DFT results

DFT-PBEsol run on La3LuNa4O4 in I4mm finished: cell volume per atom = 27.0 Å3/atom
DFT-PBEsol run on hafnium orthosilicate (HfSiO4) in Pnc2, #30, lattice fixed to that of SiGeO4 finished: orientationally averaged electronic relative permittivity εr,∞ = 4.376, isotropically averaged refractive index n(λ → ∞) = 2.092 [experiment: unstrained HfSiO4 (phase not stated): electronic permittivity = 3.8]
DFT-PBEsol run on ZrSnS3Se in C2/m, #12 finished: K0 = 37 GPa
vdW-DF3-opt2 run on Sc4Ga3N7 in R3m, #160, lattice fixed to that of Sc4In3N7 finished: calculated energy gap = 0.68 eV
LAK run on MgAuP in P4/nmm, #129 finished: DOS near EF (about ±0.2 eV) = 0.039 states/eV per atom
DFT-r2SCAN run on ZrNi2Cu in I-4m2, #119 finished: phonon-limited in-plane resistivity ρab at 300 K = 7.012 μΩ-cm, c-axis ρe-ph at 300 K = 19.36 μΩ-cm, electron-phonon mass enhancement parameter λ = 0.147, electron MFP at 300 K = 18.20 nm
DFT-PBEsol run on RuRh2Pd in P4/mmm, #123 finished: electrical resistivity at 300 K = 8.6 μΩ-cm
DFT-HSE06 run on InBP2 in Pmc2_1, #26 finished: calculated energy gap = 0.66 eV
WC run on Y3ScO in Pm-3m, #221 finished: cell volume per atom = 22.3 Å3/atom
PET-OMAD-S (machine-learned potential) run on AlGaTe5 in I-4, #82 finished: formation energy = -0.25 eV/atom
DFT-HSE06 run on ZrTaAu8 in Cmmm finished: DOS near EF (about ±0.2 eV) = 0.403 states/eV per atom
SCAN run on Ge6S5Te in C2/m, #12 (remark: doubtful: it includes the strain energy of another functional's geometry) finished: formation energy = -0.14 eV/atom
DFT-r2SCAN run on In5GaP5Sb in Pmm2, #25 (remark: doubtful) finished: directionally averaged hole effective mass (harmonic mean) = 0.149 m0
DFT-r2SCAN run on IrAg2CuAl4 in P3m1, +1.6% uniaxial strain along [11-20] finished: average transverse strain = -0.514 %
DFT-r2SCAN run on TiAg3 in P6_3/mmc, #194 finished: DOS near EF (about ±0.2 eV) = 0.719 states/eV per atom, degree of spin polarisation around EF = 38.43 %, largest atomic spin magnetic moment = 1.248 μ_B
r2SCANh+SOC run on CuGeNO in Pmmn finished: calculated energy gap = 1.08 eV
MACE-MPA-0 (machine-learned potential) run on Sn5S3Se2 in Immm (remark: without LO-TO splitting) finished: maximum zone-center phonon frequency (no LO-TO splitting) = 214 cm⁻¹
DFT-HSE06 run on Cr2Ni in Fd-3m, #227 finished: minimum optical phonon frequency ω_min at the Γ point (imaginary modes negative) = 116.3 cm⁻¹
DFT-r2SCAN run on Ga2Te2S in Cc, #9 finished: static dielectric constant = 9.3
DFT-r2SCAN run on PtPdNi2Si2 in P4mm, #99 finished: DOS near EF (about ±0.2 eV) = 0.147 states/eV per atom, orientationally averaged unscreened plasma frequency = 3.650 eV, bare in-plane plasma frequency ωp,ab = 3.829 eV, unscreened plasma frequency along c = 3.263 eV, orientation-averaged ρλ product = 27.78 10⁻¹⁶ Ω m², ρλ perpendicular to the c-axis = 25.15 10⁻¹⁶ Ω m²
DFT-PBEsol run on Ir3PtAl4 in P4/mmm (remark: without LO-TO splitting) finished: maximum zone-center phonon frequency (no LO-TO splitting) = 429 cm⁻¹
DFT-HSE06 run on Cd3Zn3S2Se4 in P3m1, #156 (remark: without LO-TO splitting) finished: maximum zone-center phonon frequency (no LO-TO splitting) = 319 cm⁻¹
DFT-PBEsol run on NaLaRuH6 in F-43m, #216 finished: formation energy = -0.55 eV/atom
WC run on CdSc2Ag in P4/mmm, #123, lattice fixed to that of CdY2Ag finished: minimum optical phonon frequency ω_min at the Γ point (imaginary modes negative) = 64.21 cm⁻¹